DFT results

According to HSE06, a regular Si-Si bond near the interface of SiO2 on Si0.75Ge0.25(001) strained to Si (1.6 Å into the Si0.75Ge0.25 from interface 1, total charge 0, reaction: among the atoms of Si-Si + H2O, a step that breaks Si-Si and O-H and forms Si-O, Si-H and Si-O) (remark: one path at one site in one model; not checked against measurements) has an IS energy referenced to the separated reactants, neutral site and gas-phase H<sub>2</sub>O of -0.05 eV and a relative energy of the final state (zero: separated neutral site and H<sub>2</sub>O gas molecule) of 0.26 eV.

At the r²SCAN+rVV10 level, a regular Si-Si bond near the interface of nitrided SiO2 on Si(001) (1.2 Å into the Si from interface 1, total charge 0, reaction: Si-Si + H2O → Si-OH + H-Si) (remark: one path at one site in one model; not checked against measurements) shows an IS energy referenced to the separated reactants, neutral site and gas-phase H<sub>2</sub>O of -0.60 eV, a TS energy referenced to the separated reactants, neutral site and gas-phase H<sub>2</sub>O of 1.43 eV and a relative energy of the final state (zero: separated neutral site and H<sub>2</sub>O gas molecule) of -0.02 eV.

According to r2SCAN, intact Hf–O bond near the amorphous HfO<sub>2</sub>/amorphous In<sub>2</sub>O<sub>3</sub> interface (1.5 Å into the amorphous HfO2 from interface 2, total charge 0, reaction: Hf-O + H2O → Hf-OH + H-O) (remark: one path at one site in one model; the bonds that change differ from those named; not checked against measurements) has an IS energy referenced to the separated reactants, neutral site and gas-phase H<sub>2</sub>O of -0.25 eV, a TS energy referenced to the separated reactants, neutral site and gas-phase H<sub>2</sub>O of 0.51 eV and a relative energy of the final state (zero: separated neutral site and H<sub>2</sub>O gas molecule) of 0.19 eV.

According to r2SCAN, an O vacancy near the interface of monoclinic HfO<sub>2</sub>(001) on amorphous SiO<sub>2</sub> (6.0 Å into the amorphous SiO2 from interface 1, total charge 0, reaction: Si-Si + H2O → Si-OH + H-Si) (remark: one path at one site in one model; may include a change elsewhere in the stack; not checked against measurements) has an IS energy referenced to the separated reactants, neutral site and gas-phase H<sub>2</sub>O of -0.23 eV, a TS energy referenced to the separated reactants, neutral site and gas-phase H<sub>2</sub>O of 1.58 eV and a relative energy of the final state (zero: separated neutral site and H<sub>2</sub>O gas molecule) of -0.89 eV.

At the r²SCAN+rVV10 level, near-interface O vacancy in Si<sub>4</sub>O<sub>5</sub>N<sub>2</sub>/Si(001) (4.7 Å into the amorphous Si4O5N2 from interface 1, total charge 0, reaction: among the atoms of Si-Si + H2O, a step that breaks O-H and forms Si-H) (remark: one path at one site in one model; may include a change elsewhere in the stack; not checked against measurements) shows an IS energy referenced to the separated reactants, neutral site and gas-phase H<sub>2</sub>O of -0.26 eV and a relative energy of the final state (zero: separated neutral site and H<sub>2</sub>O gas molecule) of -3.55 eV.

At the HISS level, a non-defective In–O linkage near the a-SiO<sub>2</sub>/a-InGaZnO<sub>4</sub> heterointerface (model 2) (0.2 Å into the amorphous SiO2 from interface 2, total charge 0, reaction: In-O + H2O → In-OH + H-O) (remark: one path at one site in one model; the bonds that change differ from those named; the reactants have a lower arrangement; not checked against measurements) shows an IS energy referenced to the separated reactants, neutral site and gas-phase H<sub>2</sub>O of 0.20 eV.

According to HSE06, a regular Si-N bond near the interface of nitrided SiO2 on 4H-SiC(11-20) (0.8 Å into the 4H-SiC from interface 1, total charge 0, reaction: among the atoms of Si-N + H2O, a step that breaks Si-O and O-H and forms Si-O, Si-O and N-H) (remark: one path at one site in one model; not checked against measurements) has an IS energy referenced to the separated reactants, neutral site and gas-phase H<sub>2</sub>O of 0.28 eV and a relative energy of the final state (zero: separated neutral site and H<sub>2</sub>O gas molecule) of 0.81 eV.

At the HISS level, a regular Al-Sn bond near the interface of amorphous Al2O3 on SnO(001) (0.7 Å into the SnO from interface 1, total charge 0, reaction: Al-Sn + H2O → Al-OH + H-Sn) (remark: one path at one site in one model; an end point may not be fully relaxed; the reactants have a lower arrangement; not checked against measurements) shows an IS energy referenced to the separated reactants, neutral site and gas-phase H<sub>2</sub>O of -0.18 eV.

According to RPBE, intact Zn–O bond near the amorphous Al<sub>2</sub>O<sub>3</sub>/amorphous InGa<sub>3</sub>Zn<sub>2</sub>O<sub>8</sub> interface (1.6 Å into the amorphous InGa3Zn2O8 from interface 1, total charge 0, reaction: Zn-O + H2O → Zn-OH + H-O) (remark: one path at one site in one model; the bonds that change differ from those named; not checked against measurements) has an IS energy referenced to the separated reactants, neutral site and gas-phase H<sub>2</sub>O of 0.52 eV, a TS energy referenced to the separated reactants, neutral site and gas-phase H<sub>2</sub>O of 1.22 eV and a relative energy of the final state (zero: separated neutral site and H<sub>2</sub>O gas molecule) of 0.75 eV.

According to HISS, an O vacancy near the interface of HfO<sub>2</sub> on SiO<sub>2</sub> on Si(001) (0.3 Å into the Si from interface 1, the upper (001) face of Si against SiO2, total charge 0, reaction: Si-Si + H2O → Si-OH + H-Si) (remark: one path at one site in one model; not checked against measurements) has an IS energy referenced to the separated reactants, neutral site and gas-phase H<sub>2</sub>O of -1.57 eV, a TS energy referenced to the separated reactants, neutral site and gas-phase H<sub>2</sub>O of 1.97 eV and a relative energy of the final state (zero: separated neutral site and H<sub>2</sub>O gas molecule) of 0.12 eV.

According to RPBE, a regular Si-O bond near the interface of HfO2/SiO2 on Si0.75Ge0.25(001) strained to Si (0.5 Å into the amorphous SiO2 from interface 1, the upper (001) face of Si0.75Ge0.25 against SiO2, total charge 0, reaction: Si-O + H2O → Si-OH + H-O) (remark: one path at one site in one model; not checked against measurements) has an IS energy referenced to the separated reactants, neutral site and gas-phase H<sub>2</sub>O of -0.98 eV and a TS energy referenced to the separated reactants, neutral site and gas-phase H<sub>2</sub>O of 1.73 eV.

At the RPBE level, intact Al–O bond near the amorphous HfO<sub>2</sub>/amorphous Al<sub>2</sub>O<sub>3</sub> interface (0.3 Å into the amorphous Al2O3 from interface 2, total charge 0, reaction: Al-O + H2O → Al-OH + H-O) (remark: one path at one site in one model; not checked against measurements) shows an IS energy referenced to the separated reactants, neutral site and gas-phase H<sub>2</sub>O of 0.96 eV, a TS energy referenced to the separated reactants, neutral site and gas-phase H<sub>2</sub>O of 2.02 eV and a relative energy of the final state (zero: separated neutral site and H<sub>2</sub>O gas molecule) of 1.92 eV.

According to HISS, a regular Al-O bond near the interface of Al2O3 on Ga-terminated GaAs(001) (1.2 Å into the amorphous Al2O3 from interface 1, the upper cation-terminated (001) face of GaAs against Al2O3, total charge 0, reaction: Al-O + H2O → Al-OH + H-O) (remark: one path at one site in one model; not checked against measurements) has an IS energy referenced to the separated reactants, neutral site and gas-phase H<sub>2</sub>O of -0.37 eV, a TS energy referenced to the separated reactants, neutral site and gas-phase H<sub>2</sub>O of 0.72 eV and a relative energy of the final state (zero: separated neutral site and H<sub>2</sub>O gas molecule) of 0.58 eV.